First-principles data

At the r2SCAN on r2SCAN+rVV10 geometries level, a Pca2_1 ZrO2 (001) slab in vacuum (8 cation layers) (polar axis c, with 1 × (OH⁻ added on the positive face and H⁺ added on the negative face) per 27 Å² cell) (remark: not checked against measurements; sensitive to the arrangement of H) shows a vacuum level at the polarization's positive face minus that at its negative face of 0.12 eV.
According to r2SCAN+rVV10, a Pca2_1 HfO2 (101) slab in vacuum (8 cation layers) (polar axis c, at +1.5% biaxial strain, bare) (remark: not checked against measurements; it may have no barrier to the lower form; only metastable) has a vacuum level at the polarization's positive face minus that at its negative face of -2.12 eV.
According to r2SCAN on r2SCAN+rVV10 geometries, a free-standing (101) film of 8 cation layers cut from polar orthorhombic (Pca21) Hf0.5Zr0.5O2 (polar axis c, Hf and Zr in alternate planes, with 4 H2O taken up on each face and 1 × (H⁺ taken off on the positive face and H⁺ added on the negative face) per 37 Å² cell) (remark: not checked against measurements; some molecules are loosely bound and turn easily; sensitive to the arrangement of H) has a vacuum level at the polarization's positive face minus that at its negative face of 1.33 eV.